First-principles data

compound	space group	theory	remark	result
In2AsP(001) with an Al overlayer	-	r²SCAN with HSE06 band edges	this method failed a lab check: a barrier's change between two contacts on one III–V crystal; this method failed a lab check: a barrier's change between two nitrides or other such compounds on Si or Ge	electron barrier -0.103 eV; hole barrier 0.854 eV
Ni3S2(10-11)/TbN(100)	-	r²SCAN+rVV10	-	shortest distance across 1.92 Å; interface dipole 1.38 eV
LaScO3/Bi0.5La0.5ScO3 heterojunction (substrate: GdScO3(001))	-	a dielectric-dependent hybrid + SOC	-	hole barrier from the first layer into the second -0.806 eV; calculated first layer's gap 6.21 eV; calculated second layer's gap 3.79 eV
Te2SO7(110) covered by Pt(111)	-	r²SCAN+rVV10 with HSE06 band edges	this method failed a lab check: a barrier's change between two metals on one substrate	electron barrier 2.71 eV; hole barrier 2.11 eV
ZnAl2Te4(100)/ZnGa2O4(100) heterointerface	-	r²SCAN+rVV10 with HSE06 band edges	-	valence offset (film less substrate) 3.81 eV; conduction offset (film less substrate) 1.59 eV
GaSb(110)/FeSi(110) heterointerface, coincidence cell 3	-	r²SCAN+rVV10 with HSE06 band edges	-	valence offset (film less substrate) 0.321 eV; conduction offset (film less substrate) -0.521 eV
monoclinic Ga2O3(100)/AgAlTe2(103) heterointerface	-	r²SCAN+rVV10 with HSE06 band edges	-	valence offset (film less substrate) -2.92 eV; conduction offset (film less substrate) -0.715 eV
P-3m1 Ho2O2Se(01-11) on P4/nmm CaHCl(001)	-	r²SCAN+rVV10	-	work of separation 0.552 J/m²; shortest distance across 2.83 Å; interface dipole 0.0588 eV
InGaP2(001) [zincblende (100)]/CuScO2(11-20) heterointerface	-	r²SCAN+rVV10 with HSE06 band edges	-	valence offset (film less substrate) 1.18 eV; conduction offset (film less substrate) -0.692 eV
4H-SiC covered by a-HfO2	-	dielectric-dependent PBE0	a learned potential made the glass	calculated insulator gap 6.24 eV
ZnBe3Te4	No. 215	r²SCAN	-	net magnetic moment 0.00 μB/atom
Fm-3m Au(111) on P-421m BaSe3(100)	-	r²SCAN+rVV10 with HSE06 band edges	this method failed a lab check: a barrier's change between two metals on one substrate	electron barrier 0.729 eV; hole barrier 1.13 eV